With r²SCAN, we obtain for B1 F3 O1 Pb1 (P21, No. 4) a net spin moment of 0.00 μB/atom.
With HSE06, we obtain for spinel HgCr2O4 a net spin moment of 0.86 μB/atom.
With PBE, we obtain for Au1 Lu1 Se2 (Pnnm, No. 58) a net spin moment of 0.00 μB/atom.
With r²SCAN, we obtain for O1 Ti3 (P-31m, No. 162) a net spin moment of 0.00 μB/atom.
With HSE06+D3, we obtain for LiC5O4N2H3·H2O (P1, No. 1) a net spin moment of 0.00 μB/atom.
With r2SCAN+rVV10, we obtain for Br1 N1 Si1 (Pca21, No. 29) a net spin moment of 0.00 μB/atom.
With r²SCAN, we obtain for Os1 Tc2 (P63/mmc, No. 194) a net spin moment of 0.00 μB/atom.
With r²SCAN, we obtain for Lu1 O6 Pb2 Sb1 (R3, No. 146) a net spin moment of 0.00 μB/atom.
With r2SCAN+U, we obtain for FeSbF6 (R-3) a net spin moment of 0.00 μB/atom.
Calculations on Al2WO6 (P-31m) with r²SCAN yield a net spin moment of 0.00 μB/atom.
Calculations on Sc2OSI2 (P21/m) with vdW-DF-cx yield a net spin moment of 0.00 μB/atom.
With r²SCAN, we obtain for CaIn2Pb2 (C2/m) a net spin moment of 0.00 μB/atom.
Calculations on N1 Sb1 Yb3 (Pm-3m, No. 221) with r2SCAN+rVV10 yield a net spin moment of 0.00 μB/atom.
With r²SCAN, we obtain for Sc2O2S (P63/mmc) a net spin moment of 0.00 μB/atom.
Calculations on Al3 B8 W1 (Fmmm, No. 69) with r²SCAN yield a net spin moment of 0.00 μB/atom.
With r²SCAN, we obtain for Bi1 Cs2 Li1 O4 (Cmc21, No. 36) a net spin moment of 0.00 μB/atom.
Calculations on Ac2MgSnO6 (R-3) with r²SCAN yield a net spin moment of 0.00 μB/atom.
With r2SCAN+rVV10, we obtain for B2 Se6 Sr3 (Pnnm, No. 58) a net spin moment of 0.00 μB/atom.
With r2SCAN+rVV10, we obtain for C1 Cl2 Nb2 Pb1 (P-3m1, No. 164) a net spin moment of 0.00 μB/atom.
Calculations on Cu3 Nb1 Se3 Te1 (R3m, No. 160) with r²SCAN yield a net spin moment of 0.00 μB/atom.
Calculations on O5 S1 Ti1 (P4/n, No. 85) with r2SCAN+D4 yield a net spin moment of 0.00 μB/atom.
Calculations on shannonite (Pb2O(CO3)) with r²SCAN yield a net spin moment of 0.00 μB/atom.
With r2SCAN+rVV10, we obtain for Au1 Na3 Se2 (R-3c, No. 167) a net spin moment of 0.00 μB/atom.
With r2SCAN+rVV10, we obtain for O6 Sb2 W1 (Pc, No. 7) a net spin moment of 0.00 μB/atom.
With r²SCAN, we obtain for Li3 N4 Na1 Zr2 (P-3m1, No. 164) a net spin moment of 0.00 μB/atom.
With r2SCAN+rVV10, we obtain for Ga2 Y1 Zn6 (P4/mmm, No. 123) a net spin moment of 0.00 μB/atom.
With r²SCAN, we obtain for Tc1 Ti4 (Pmmn, No. 59) a net spin moment of 0.00 μB/atom.
Calculations on CeYN2 (I41/amd) with r²SCAN (remark: the magnetic order is undecided) yield a net spin moment of 0.00 μB/atom.
With r²SCAN, we obtain for Ga4 O9 Sb2 (P-3c1, No. 165) a net spin moment of 0.00 μB/atom.
With r2SCAN+rVV10, we obtain for NaNbN2 (Cm) a net spin moment of 0.00 μB/atom.
With r²SCAN, we obtain for Ac2 In4 Rh1 Tl4 (P4/mmm, No. 123) a net spin moment of 0.00 μB/atom.
With PBEsol, we obtain for CaZnGa (P-6m2) a net spin moment of 0.00 μB/atom.